Simulation summary

* PdSeS [P21]: vdW-DF3-opt2 formation enthalpy -0.28 eV per atom